Calculated properties

Sb on InAlP2(001) by r2SCAN with HSE06 band edges (remark: this method failed a lab check: a barrier's change between two contacts on one III–V crystal; this method failed a lab check: a barrier's change between two nitrides or other such compounds on Si or Ge) => Schottky barrier to the conduction band 1.13 eV, Schottky barrier to the valence band 1.10 eV
tetragonal Pb2ZrTiO6(110) [perovskite (100)] covered by cubic C(100) by r2SCAN+rVV10 => shortest film–substrate distance 1.43 angstrom
tetragonal AgGaSe2(110)/tetragonal CdGeAs2(110) heterojunction by HSE06 (remark: not checked against measurements) => barrier height for holes going from AgGaSe2 to CdGeAs2 -0.65 eV, barrier height for electrons going from CdGeAs2 to AgGaSe2 0.29 eV
VB2 on SiGe(001) by r2SCAN => γ_int 1.80 J/m²
Cd0.875Mg0.125S0.625Se0.375/MgS0.5Se0.5 on InP(001) by HSE06 + spin-orbit coupling => barrier height for electrons going from Cd0.875Mg0.125S0.625Se0.375 to MgS0.5Se0.5 1.279 eV, barrier height for holes going from Cd0.875Mg0.125S0.625Se0.375 to MgS0.5Se0.5 0.550 eV, computed bandgap of Cd0.875Mg0.125S0.625Se0.375 1.960 eV, computed bandgap of MgS0.5Se0.5 3.788 eV
Al3Sc(111) on Ti-ended PbTiO3(100) (tetragonal perovskite structure) by r2SCAN+rVV10 => interfacial separation 1.51 angstrom
Pd3Pb/InAlAs2(001) by r2SCAN => γ_int 0.32 J/m²
Rh(111) on Hf-ended SrHfO3(101) (orthorhombic perovskite structure) by r2SCAN+rVV10 (remark: this method failed a lab check: a work of adhesion's change between two substrates) => ideal work of separation (W_sep) 1.67 J/m², adhesion work (no more than twice the surface energy of the metal) 1.67 J/m², contact angle 112 deg
ZrZn/CdSe(10-10) by r2SCAN with HSE06 band edges (remark: this method failed its lab check) => Schottky barrier to the conduction band -0.04 eV, Schottky barrier to the valence band 1.45 eV
P4/nmm LaOCl(001) on I4/mmm WSi2(101) by r2SCAN+rVV10 (remark: this method missed its lab check) => out-of-plane high-frequency dielectric constant of the film 3.95
Fd-3m Gd2Ti2O7(110) on Fm-3m PbS(110) by r2SCAN+rVV10 with HSE06 band edges (remark: 4f levels left out) => barrier height for holes going from Gd2Ti2O7 to PbS -3.88 eV
Ti(10-10)/1L SnSe2 contact by r2SCAN+rVV10 with HSE06 band edges (remark: the sheet didn't stay whole; this method failed a lab check: a barrier's change between two contacts, against spectra) => Schottky barrier to the conduction band 0.524 eV, Schottky barrier to the valence band 0.911 eV
F-43m BP(111)B on P63/mmc WSe2(0001) by r2SCAN+rVV10 => shortest film–substrate distance 3.45 angstrom, interfacial dipole 0.60 eV
NiSi2(110)/Si(110) junction with Pt replacing Ni at the interface, areal density 1.59 × 10¹⁴ cm⁻² by r2SCAN (remark: another sort of site lies lower; an idealized interface; this method failed its lab check) => E_seg (relative to bulk NiSi2) -0.36 eV, ΔSBH for electrons (doped − undoped) 0.01 eV
orthorhombic NiGe(101) covered by cubic LaMg2(110) by r2SCAN+rVV10 => separation work 2.54 J/m², shortest film–substrate distance 2.48 angstrom, Φ(LaMg2) − Φ(NiGe) -1.30 eV
cubic MgS(100)/orthorhombic AlGaN2(100) [wurtzite (11-20)] heterojunction by r2SCAN+rVV10 with HSE06 band edges => barrier height for holes going from MgS to AlGaN2 -0.01 eV, barrier height for electrons going from AlGaN2 to MgS -0.56 eV
HfB2/ZnO(000-1) by r2SCAN => γ_int -2.38 J/m²
Rh(001) on CaMoO4(001) (scheelite structure) by r2SCAN+rVV10 => interfacial separation 1.70 angstrom
cubic Ir(111)/trigonal GeO2(10-11) interface by r2SCAN+rVV10 with HSE06 band edges (remark: this method failed a lab check: a barrier's change between two metals on one substrate) => Schottky barrier to the conduction band 1.15 eV, Schottky barrier to the valence band 4.28 eV
ErS on GaN(10-10) by r2SCAN => γ_int 0.25 J/m²
tetragonal CaMoO4(112) covered by hexagonal TaSi2(10-10) by r2SCAN+rVV10 => shortest film–substrate distance 1.68 angstrom, interfacial dipole -0.13 eV
VN(100)/1L WSi2N4 contact by r2SCAN+rVV10 with HSE06 band edges (remark: this method failed a lab check: a barrier's change between two contacts, against spectra) => Schottky barrier to the conduction band 0.685 eV, Schottky barrier to the valence band 2.009 eV
Cmcm Sr2Ta2O7(010) on F-43m CuBr(110) by r2SCAN+rVV10 => separation work 0.55 J/m², shortest film–substrate distance 1.95 angstrom, interfacial dipole -0.91 eV
rhombohedral PdCoO2(0001)/tetragonal CdAs2(110) interface by r2SCAN+rVV10 with HSE06 band edges (remark: this method failed a lab check: a barrier's change between two metals on one substrate) => Schottky barrier to the conduction band 0.12 eV, Schottky barrier to the valence band 0.79 eV